Computed values

With DFT-HSE06, we obtain for PtLi2Na2O4 (Cm, No. 8) (remark: doubtful: the cell and its end members may not have kept one structure) an energy of mixing from Li4PtO4 and Na4PtO4 in the I4/m structure of 44.18 meV/atom.

Calculations on PtLi3NaO4 (Cm, No. 8) with DFT-HSE06 yield an energy of mixing from Li4PtO4 and Na4PtO4 in the I4/m structure of 33.59 meV/atom.